When the (101) surface of MnFe2Ni3 (space group P4/mmm) (4.8 Å film) is calculated with SCAN+rVV10, the net magnetization is 2.04 μ_B/atom.

When VSe$_2$ (vanadium diselenide) (space group P-6m2, No. 187) is calculated with rVV10, the net magnetization is 0.31 μ_B/atom.

When a (10-11) film of VSn (about 8 Å thick, with Ge for the outermost Sn) is calculated with DFT-PBEsol, the net magnetization is 0.05 μ_B/atom.

We ran hybrid DFT (HSE06) on a (110)-oriented NaCoF$_3$ surface (space group Cmcm, No. 63) (8.5 Å thick layer) and found that its net magnetization is 0.60 μ_B/atom.

We ran DFT (r2SCAN) on a (100)-oriented IrCo$_5$Ni surface (space group I4mm, No. 107) (3.8 Å thick layer) and found that its net magnetization is 1.61 μ_B/atom.

We ran WC on CoAg$_2$Al$_2$ (space group Fmmm, No. 69) and found that its net magnetization is 0.33 μ_B/atom.

When FeCo$_2$ (space group C2/m, No. 12) is calculated with HSEsol, the net magnetization is 2.28 μ_B/atom.

We ran r²SCAN+rVV10 on MoBr4 (space group C2/m) and found that its net magnetization is 0.20 μ_B/atom.

When a (001)-oriented rutile vanadium dioxide surface (space group P4$_2$/mnm, No. 136) (5.6 Å thick layer) is calculated with DFT (r2SCAN), the net magnetization is 0.33 μ_B/atom.

When the (110) surface of Rh3Co7 (space group Amm2) (7.8 Å film) is calculated with GAM, the net magnetization is 1.59 μ_B/atom.

Measurements on LaCo2P2 (tetragonal, I4/mmm) find a saturation moment per atom of 0.156 μB (magnetic measurement). We ran SOGGA on LaCo$_2$P$_2$ (space group P4/nmm, No. 129) and found that its net magnetization is 0.13 μ_B/atom.

We ran DFT (LDA) on a film with its surfaces parallel to the (001) planes of ZrMnGe (thickness ≈ 14 Å, indices referred to the ordered cell, Ta substituted for the outermost Zr) and found that its net magnetization is 0.06 μ_B/atom.

We ran DFT (r2SCAN) on the (0001) surface of EuCd2Sb2 (space group P-3m1) (22.3 Å film) and found that its net magnetization is 1.40 μ_B/atom.

We ran WC on a (10-10)-oriented AgCrTe$_2$ surface (space group R-3m, No. 166) (3.4 Å thick layer) and found that its net magnetization is 0.79 μ_B/atom.

We ran MVS on a (010)-oriented WVO$_4$ surface (space group Pmn2$_1$, No. 31) (9.4 Å thick layer) (remark: doubtful: the k-mesh, or the interpolation on it, may be too coarse) and found that its net magnetization is 0.25 μ_B/atom.

We ran HISS on a film with its surfaces parallel to the (110) planes of PdNi$_4$ (~9 Å slab cut parallel to the {100} planes of the cubic parent structure) (remark: doubtful: the run may have ended in a false, metastable or unconverged electronic or spin state) and found that its net magnetization is 0.78 μ_B/atom.

When Co4PtNi (space group Pmm2) is calculated with DFT (LDA), the net magnetization is 1.23 μ_B/atom.

We ran DFT-PBEsol on a film with its surfaces parallel to the (100) planes of Sc$_2$Ni$_6$Si (thickness ≈ 8 Å, indices referred to the ordered cell, Co substituted for the outermost Ni) and found that its net magnetization is 0.27 μ_B/atom.

When a (110)-oriented Co$_3$Al surface (space group Fm-3m, No. 225) (4.0 Å thick layer) is calculated with PBEsol+SOC, the net magnetization is 1.01 μ_B/atom.

When a (11-20)-oriented KCrSeTe surface (space group R3m, No. 160) (3.9 Å thick layer) is calculated with DFT-PBEsol, the net magnetization is 0.75 μ_B/atom.

When a (10-11)-oriented hexagonal close-packed nickel surface (5.6 Å thick layer) is calculated with vdW-DF2, the net magnetization is 0.70 μ_B/atom.

When MgV$_4$S$_8$ (space group F-43m, No. 216) is calculated with hybrid DFT (HSE06), the net magnetization is 0.46 μ_B/atom.

When TiNbCo$_2$Pt$_2$Al$_2$ (space group C222, No. 21) is calculated with DFT (LDA), the net magnetization is 0.05 μ_B/atom.

When rock-salt gadolinium phosphide is calculated with DFT (LDA), the net magnetization is 3.50 μ_B/atom.